Simulation summary

(101) surface of α-cristobalite SiO2 with 4.9 Q³ silanols/nm², band of the symmetric C-H stretch of CH3 bonded to In (2 modes per cell) at the reacting site after the step Hf-O-H* + InMe3 → Hf-O-InMe2* + CH4 (earlier: HfCl4 binds at O-H and loses Cl as HCl, then H2O replaces the grafted group's Cl with OH, releasing HCl (three times)), supercell cross-section 1.6 nm² / rev-vdW-DF2 (remark: not checked against measurements; the product may have lower forms) / infrared band strength per cell for out-of-plane polarisation: 8.0 km/mol
Si(111) with adsorbed H covering the rest of the surface, band of the Si-Si stretch of SiH bonded to two Cl and Si (mixed with the motion of the slab's own bonds; symmetric Si-Cl stretch of Cl bonded to Si; one mode per cell) at the reacting site after the step SiHCl3(g) → SiHCl2* + Cl* (at two neighbouring top atoms (bare Si and bare Si)), supercell cross-section 1.2 nm² / GGA-PBEsol (remark: not checked against measurements; the product may have lower forms; less sure, as it couples to atoms that were held; rough, from few k-points) / infrared intensity per cell, sum of the two in-plane polarizations: 2.2 km/mol